crystal	case	theory	remark	quadrupole coupling C_Q of ¹⁷O [MHz]
a-InGaZnO4 at a low density of 5.24 g/cm³	O atom (bonded to 3 In and 1 Zn; 2.67 Å from the defect) at interstitial H (charge -1; as H on metal; nearest metals In at 1.8 Å, In at 1.9 Å, Zn at 2.6 Å, Ga at 2.8 Å and In at 3.4 Å)	HSE06 on r²SCAN geometries	such values missed their lab check; a learned potential made the glass; usually not the lowest form at this charge; includes a lasting rearrangement of the glass	-2.95